DFT results

[RPBE] HfAl (#63), interstitial N adjacent to a Hf monovacancy (N_i–V_Hf) (remark: not checked against measurements; a lower pair with a displaced host atom isn't counted; only metastable, as the same atoms are lower as a pair): E_f − E_f,min for N sites, Hf-rich limit bounded by zero native defect formation energy = 3.27 eV, E_f − E_f,min for N sites, Al-rich limit bounded by zero native defect formation energy = 2.09 eV, E_f − E_f,min for N sites at mid-range chemical potentials = 2.68 eV
[DFT-PBEsol] Al6Re (#63), interstitial N adjacent to an Al monovacancy (N_i–V_Al), vacancy on the 8f Al site, in a hole beside the vacant site (remark: not checked against measurements; only metastable, as the same atoms are lower as a pair): E_f − E_f,min for N sites, Al-rich limit bounded by zero native defect formation energy = 1.84 eV, E_f − E_f,min for N sites, Re-rich limit bounded by zero native defect formation energy = 1.29 eV, E_f − E_f,min for N sites at mid-range chemical potentials = 1.51 eV
[DFT-r2SCAN] Al3Ni (#62), interstitial N adjacent to a Ni monovacancy (N_i–V_Ni) (remark: not checked against measurements; a lower pair with a displaced host atom isn't counted): E_f − E_f,min for N sites, Al-rich limit bounded by zero native defect formation energy = 0.00 eV, E_f − E_f,min for N sites, Ni-rich limit bounded by zero native defect formation energy = 1.15 eV, E_f − E_f,min for N sites at mid-range chemical potentials = 0.17 eV